Calculated properties

Within DFT (r2SCAN), MnAuZn2 [Fm-3m] is found to have a site moments (Mn) of 4.02 μB and a site moments (Au) of 0.05 μB. Within DFT (r2SCAN), Hf4TiIn [C2/m] is found to have a site moments (Ti) of 0.81 μB. Within r2SCAN+U, Rb3PuO4(OH)2·H2O [P2_1/c] is found to have a site moments (Pu) of 0.99 μB. Within DFT (r2SCAN), V4Mn3Ru [Pmmm] is found to have a site moments (Ru) of 0.64 μB. Cu(HSO4)2 [P2_1/c] was studied in r2SCAN+U, where its site moments (Cu) equals 0.78 μB. AgCoAsO4 [I-4] was studied in r2SCAN+U, where its site moments (Co) equals 2.53 μB and its site moments (O) equals 0.04 μB. MnFeI4 [P-42c] was studied in r2SCAN+U+rVV10, where its site moments (Mn) equals 4.51 μB and its site moments (Fe) equals -3.58 μB. Within DFT (r2SCAN), VFe2Co [Fm-3m] is found to have a site moments (V) of -1.49 μB, a site moments (Fe) of 2.87 μB and a site moments (Co) of 1.94 μB.